First-principles data

| Crystal | Symmetry | Case | Theory | E_surf [J m-2] |
|---|---|---|---|---|
| ordered Ge0.5Sn0.5O2 | Cmmm, No. 65 | (010) facet, 9.8 Å thick film | rigid-ion Morse (force field) | 1.95 |
| Na3AlGeSe | Ima2, No. 46 | (010) facet, 13.8 Å thick film | DFT (PBEsol) | 0.27 |